First-principles data

Task: estimate the rev-vdW-DF2 result for orthorhombic Mo3Nb6ZrHf2 in Cmmm (remark: doubtful: it includes the strain energy of another functional's geometry).
Answer: energy of mixing ΔE_mix (reference states: HfNb2Mo and ZrNb2Mo, both in space group P4/mmm) 0.988 meV per atom